## K<sub>2</sub>Pt<sub>3</sub>Se<sub>4</sub> (Fmmm)
PET-OMat-S (machine-learned potential) results
energy of formation: -0.66 eV per atom

## MgSiAs<sub>2</sub> (Pna2<sub>1</sub>)
PBEsol results
energy of formation: -0.29 eV per atom

## rutile-type CaCl<sub>2</sub>
LDA results
energy of formation: -2.63 eV per atom
lab value: CaCl2 (Pnnm): formation enthalpy = -795 kJ/mol, or -2.75 eV/atom (standard enthalpy, from Born-Haber cycle data)

## CdIn<sub>2</sub>GeAs<sub>4</sub> (I-42m)
r2SCAN results
energy of formation: -0.27 eV per atom

## Cs<sub>2</sub>LiAlF<sub>6</sub> (P-3m1)
PBEsol results
energy of formation: -3.21 eV per atom

## CaAgCdSi2 (I-4m2)
SCAN results
remark: doubtful: it includes the strain energy of another functional's geometry
energy of formation: -0.27 eV per atom

## Nb<sub>6</sub>RuAlC<sub>4</sub> (P-6m2)
rev-vdW-DF2 results
remark: doubtful: it includes the strain energy of another functional's geometry
energy of formation: -0.56 eV per atom

## CsGeSbBr<sub>6</sub> (P312)
optB88-vdW results
remark: doubtful: it includes the strain energy of another functional's geometry
energy of formation: -1.15 eV per atom

## La2AlSn (Amm2)
LDA results
remark: doubtful: it includes the strain energy of another functional's geometry
energy of formation: -0.60 eV per atom

## Hg<sub>5</sub>S<sub>3</sub>SeTe (R3m)
MACE-MPA-0 (machine-learned potential) results
energy of formation: -0.14 eV per atom

## Ga7AlAs7Sb (R3m)
PBEsol results
energy of formation: -0.29 eV per atom

## Zr2CuP (Amm2)
HSE06 results
energy of formation: -0.94 eV per atom

## MgCd2ZnSTe3 (Amm2)
PET-OMat-S (machine-learned potential) results
energy of formation: -0.56 eV per atom

## ordered Ta<sub>0.5</sub>Nb<sub>0.5</sub>W<sub>2</sub> (P-3m1)
HSE06 results
energy of formation: -0.07 eV per atom

## BaSrZn<sub>2</sub>Ge<sub>2</sub> (P-3m1)
vdW-DF3-opt2 results
remark: doubtful: it includes the strain energy of another functional's geometry
energy of formation: -0.58 eV per atom

## HfTaAsP (P6<sub>3</sub>mc)
vdW-DF3-opt1 results
remark: doubtful: it includes the strain energy of another functional's geometry
energy of formation: -0.90 eV per atom

## WTi<sub>3</sub>Si<sub>4</sub> (Pmm2)
rSCAN results
remark: doubtful: it includes the strain energy of another functional's geometry
energy of formation: -0.36 eV per atom

## CdInSbTe (R3m)
r2SCAN+D3(BJ) results
remark: doubtful: it includes the strain energy of another functional's geometry
energy of formation: -0.35 eV per atom

## Au2AsPO8 (C2)
PBEsol results
energy of formation: -1.07 eV per atom

## MoGeSi (P-62m)
vdW-DF3-opt1 results
energy of formation: 0.13 eV per atom

## ordered GaP<sub>0.8</sub>As<sub>0.2</sub> (Imm2)
r2SCAN results
energy of formation: -0.51 eV per atom

## SrCdC<sub>2</sub>N<sub>4</sub> (R-3m), superlattice, 1/1 stacking
PET-OMat-S (machine-learned potential) results
energy of formation: -0.45 eV per atom

## Pt<sub>2</sub>CuAl (Pmmm)
PET-MAD-S 1.6 (machine-learned potential) results
energy of formation: -0.75 eV per atom

## Hf4Mo (I4/m)
PBEsol results
energy of formation: -0.02 eV per atom

## MgGa<sub>2</sub>Ge<sub>2</sub> (I4/mmm)
AM05 results
remark: doubtful: it includes the strain energy of another functional's geometry
energy of formation: 0.08 eV per atom

## NbRuGe (P-6m2)
PET-MAD-S 1.6 (machine-learned potential) results
energy of formation: -0.40 eV per atom

## PrMn<sub>2</sub>GeSi (I4mm)
PBEsol results
energy of formation: -0.52 eV per atom

## InGaBP3 (Cm)
r2SCAN+rVV10 results
remark: doubtful: it includes the strain energy of another functional's geometry
energy of formation: -0.26 eV per atom

## Nb<sub>3</sub>VNi<sub>4</sub> (I4mm)
r2SCAN results
energy of formation: -0.12 eV per atom

## ReWSe2Te2 (P3m1)
HSE06 results
remark: doubtful: it includes the strain energy of another functional's geometry
energy of formation: -0.16 eV per atom

## ZrTiN2 (R-3m)
PBEsol results
energy of formation: -1.88 eV per atom

## Mg<sub>3</sub>PCl<sub>3</sub> (Pm)
vdW-DF2 results
energy of formation: -1.66 eV per atom